First-principles data

[LDA] tetragonal titanium zirconium tin antimonide (TiZrSn2Sb2) [P4mm] (remark: without LO-TO splitting): top zone-centre optical mode = 236 1/cm